Formula & Case & Method & Remark & Result \\
\hline
amorphous In-Ga oxide (In:Ga = 2:1) & O atom (neighbours In at 2.06 Å (which has 4 O), In at 2.06 Å (5 O), In at 2.12 Å (6 O)), defect-free, quenched sample 7, 1 eV broadening, energy scale calibrated to ZnO's measured peak & LAK with a full core hole on r2SCAN geometries & such values missed their lab check; a learned potential made the glass & rising-edge energy at 0.25 Mb in the O K-edge absorption spectrum 531.20 eV; normalized first moment of the O K-edge XAS spectrum over 528–548 eV 538.37 eV; O K-edge XAS peak position (1st of 4 peaks) 532.4 eV; position of the 2nd of 4 oxygen K-edge absorption peaks 535.0 eV; O K-edge absorption peak energy (3rd of 4 peaks) 537.9 eV; O K-edge NEXAFS peak position (4th of 4) 545.8 eV \\
non-crystalline In–Ga–Zn oxide with [In]:[Ga]:[Zn] = 2:3:1 & O atom (neighbours Zn at 1.92 Å (which has 4 O), Ga at 1.92 Å (4 O), Ga at 1.97 Å (5 O), In at 2.28 Å (6 O)), pristine structure from quench run 6, 1 eV line broadening, absolute energy scale set by the measured peak of ZnO & r2SCAN with half a core hole & such values missed their lab check; a learned potential made the glass & rising-edge energy at 0.25 Mb in the O K-edge absorption spectrum 533.01 eV; normalized first moment of the O K-edge XAS spectrum over 528–548 eV 539.13 eV; O K-edge XAS peak position (1st of 2 peaks) 535.3 eV; position of the 2nd of 2 oxygen K-edge absorption peaks 539.6 eV \\
In-Zn-O in the amorphous phase (In:Zn at. ratio 2:1) & O atom (neighbours Zn at 1.96 Å (which has 4 O), In at 2.18 Å (5 O), In at 2.19 Å (6 O), In at 2.20 Å (5 O); 2.42 Å from the defect) at an O vacancy (charge +2; the missing O was bonded to 2 In and 2 Zn; nearest metals Zn at 2.1 Å, In at 2.4 Å, Zn at 2.5 Å, In at 2.7 Å and In at 3.2 Å), broadening of 1 eV, energy axis shifted so the ZnO peak matches experiment & r2SCAN with half a core hole & such values missed their lab check; a learned potential made the glass & rising-edge energy at 0.25 Mb in the O K-edge absorption spectrum 531.23 eV; normalized first moment of the O K-edge XAS spectrum over 528–548 eV 538.68 eV; O K-edge XAS peak position (1st of 4 peaks) 534.2 eV; position of the 2nd of 4 oxygen K-edge absorption peaks 535.9 eV; O K-edge absorption peak energy (3rd of 4 peaks) 538.4 eV; O K-edge NEXAFS peak position (4th of 4) 543.2 eV \\
Ga-Zn-O in the amorphous phase (Ga:Zn at. ratio 1:5) & O atom (neighbours Zn at 1.93 Å (which has 4 O), Zn at 1.97 Å (4 O), Zn at 1.99 Å (4 O), Zn at 2.02 Å (5 O)), quench 7, defect-free, rearranged to lower energy, 1 eV broadening, energies calibrated to expt. ZnO peak & r2SCAN with a full core hole & such values missed their lab check; a learned potential made the glass & rising-edge energy at 0.25 Mb in the O K-edge absorption spectrum 532.06 eV; normalized first moment of the O K-edge XAS spectrum over 528–548 eV 538.66 eV; O K-edge XAS peak position (1st of 4 peaks) 533.6 eV; position of the 2nd of 4 oxygen K-edge absorption peaks 535.9 eV; O K-edge absorption peak energy (3rd of 4 peaks) 541.1 eV; O K-edge NEXAFS peak position (4th of 4) 544.9 eV \\
non-crystalline In–Ga–Zn oxide with [In]:[Ga]:[Zn] = 1:1:4 & O atom (neighbours Zn at 1.90 Å (which has 5 O), Zn at 1.90 Å (4 O), Zn at 1.94 Å (4 O)), pristine structure from quench run 5, 1 eV line broadening, absolute energy scale set by the measured peak of ZnO & r2SCAN with a full core hole & such values missed their lab check; a learned potential made the glass & rising-edge energy at 0.25 Mb in the O K-edge absorption spectrum 531.75 eV; normalized first moment of the O K-edge XAS spectrum over 528–548 eV 538.71 eV; O K-edge XAS peak position (1st of 3 peaks) 533.7 eV; position of the 2nd of 3 oxygen K-edge absorption peaks 541.3 eV; O K-edge absorption peak energy (3rd of 3 peaks) 543.1 eV \\
In-Zn-O in the amorphous phase (In:Zn at. ratio 5:1) & O atom (neighbours In at 2.09 Å (which has 4 O), In at 2.13 Å (4 O), In at 2.26 Å (6 O), In at 2.34 Å (6 O); 2.61 Å from the defect) at an O vacancy (charge +2; the missing O was bonded to 3 In and 1 Zn; nearest metals Zn at 2.5 Å, In at 2.6 Å, In at 2.7 Å, In at 2.7 Å and In at 3.0 Å), broadening of 1 eV, energy axis shifted so the ZnO peak matches experiment & r2SCAN with half a core hole & such values missed their lab check; a learned potential made the glass & rising-edge energy at 0.25 Mb in the O K-edge absorption spectrum 531.07 eV; normalized first moment of the O K-edge XAS spectrum over 528–548 eV 538.22 eV; O K-edge XAS peak position (1st of 2 peaks) 533.0 eV; position of the 2nd of 2 oxygen K-edge absorption peaks 538.8 eV \\
Ga-Zn-O in the amorphous phase (Ga:Zn at. ratio 1:1) & O atom (neighbours Zn at 1.89 Å (which has 4 O), Zn at 1.90 Å (4 O), Zn at 1.91 Å (4 O)), pristine structure from quench run 3, 1 eV line broadening, absolute energy scale set by the measured peak of ZnO & r2SCAN with half a core hole & such values missed their lab check; a learned potential made the glass & rising-edge energy at 0.25 Mb in the O K-edge absorption spectrum 531.91 eV; normalized first moment of the O K-edge XAS spectrum over 528–548 eV 538.77 eV; O K-edge XAS peak position (1st of 3 peaks) 536.2 eV; position of the 2nd of 3 oxygen K-edge absorption peaks 540.1 eV; O K-edge absorption peak energy (3rd of 3 peaks) 545.7 eV \\
In-Ga-O in the amorphous phase (In:Ga at. ratio 1:2) & O atom (neighbours Ga at 1.86 Å (which has 5 O), In at 2.01 Å (5 O), In at 2.21 Å (5 O)), pristine structure from quench run 2, 1 eV line broadening, absolute energy scale set by the measured peak of ZnO & r2SCAN with half a core hole & such values missed their lab check; a learned potential made the glass & rising-edge energy at 0.25 Mb in the O K-edge absorption spectrum 531.37 eV; normalized first moment of the O K-edge XAS spectrum over 528–548 eV 538.60 eV; O K-edge XAS peak position (1st of 4 peaks) 532.4 eV; position of the 2nd of 4 oxygen K-edge absorption peaks 535.2 eV; O K-edge absorption peak energy (3rd of 4 peaks) 538.0 eV; O K-edge NEXAFS peak position (4th of 4) 540.7 eV \\